formula & case & functional & remark & oxygen-17 quadrupolar coupling C_Q [MHz] \\
\hline
amorphous In-Ga-Zn-O (In:Ga:Zn = 4:1:1) & O atom (bonded to 2 In, 1 Ga and 1 Zn at 2.00 to 2.24 Å), defect-free, quenched sample 6 & r²SCAN with semicore states & such values missed their lab check; a learned potential made the glass & -3.18 \\
amorphous Ga-Zn oxide (Ga:Zn = 1:2) & O atom (bonded to 2 Ga and 1 Zn at 1.80 to 1.85 Å), defect-free, quenched sample 7 & r²SCAN with semicore states & such values missed their lab check; a learned potential made the glass & 5.06 \\
amorphous In-Ga oxide (In:Ga = 1:2) & O atom (bonded to 1 In and 2 Ga at 1.81 to 2.28 Å) (the lower in coupling of 2 such), defect-free, quenched sample 8 & LAK on r²SCAN geometries & such values missed their lab check; a learned potential made the glass & 4.31 \\
amorphous Ga-Zn oxide (Ga:Zn = 5:1) & O atom (bonded to 2 Ga and 1 Zn; 3.95 Å from the defect) at interstitial H (charge -1; as H on metal; nearest metals Ga at 1.5 Å, Zn at 2.1 Å, Ga at 2.5 Å, Ga at 2.8 Å and Ga at 2.9 Å) & LAK on r²SCAN geometries & such values missed their lab check; a learned potential made the glass; usually not the lowest form at this charge & 5.37 \\